Crystal  Case  Theory  Average relative displacement of anions and cations on polarization reversal [angstrom]  Mean effective charge of an anion over its switching displacement [e]
polar orthorhombic (Pca21) HfO2 with La on 6.25% of the cation sites and compensating vacancies on 1.56% of the O sites, with the dopants filling adjacent cation planes in turn, normal to the polar phase's b axis  stress-free, Hf30La2O63 cell, uniform polarization reversal with oxygen crossing the cation planes, through Pbcm  r2SCAN+rVV10  0.699  -2.05